{"compound": "rhombohedral W-Ta-Co-Ir compound WTaCo3Ir", "space_group": "No. 160", "method": "DFT (PBEsol)", "DOS near EF (about ±0.2 eV) [states/eV per atom]": 1.268}
{"compound": "tetragonal tungsten iron boride (W2FeB2)", "space_group": "No. 127", "method": "DFT (LDA)", "DOS near EF (about ±0.2 eV) [states/eV per atom]": 0.558, "near-EF spin polarization [%]": -47.37, "maximum local spin moment [μB]": 1.384, "orbital moment m_orb of the most strongly magnetic element [μB]": 0.119}
{"compound": "Pd2PtB2", "space_group": "C2", "method": "hybrid DFT (HSE06)", "DOS near EF (about ±0.2 eV) [states/eV per atom]": 0.106}
{"compound": "Ba2Hg2PBiO", "space_group": "Cm", "method": "DFT (LDA)", "remark": "doubtful: the cells may differ in a second way, such as a distortion that only some of them made, so their differences needn't come from the stated change", "DOS near EF (about ±0.2 eV) [states/eV per atom]": 0.065}
{"compound": "tetragonal Co-Cu-In compound Co2CuIn2", "space_group": "No. 139", "method": "vdW-DF2", "DOS near EF (about ±0.2 eV) [states/eV per atom]": 0.923, "near-EF spin polarization [%]": -61.69, "maximum local spin moment [μB]": 1.385}
{"compound": "orthorhombic copper germanate", "space_group": "No. 51", "method": "rev-vdW-DF2", "DOS near EF (about ±0.2 eV) [states/eV per atom]": 0.249, "near-EF spin polarization [%]": -42.32, "maximum local spin moment [μB]": 0.584}
{"compound": "rhombohedral Ti-V-Ni compound Ti2VNi3", "space_group": "No. 166", "system": "uniaxial [1-100] strain of +2%, laterally clamped", "method": "vdW-DF2", "DOS near EF (about ±0.2 eV) [states/eV per atom]": 1.449}
{"compound": "trigonal Pb-Sn compound Pb7Sn2", "space_group": "No. 162", "method": "DFT (r2SCAN)", "remark": "doubtful", "DOS near EF (about ±0.2 eV) [states/eV per atom]": 0.416}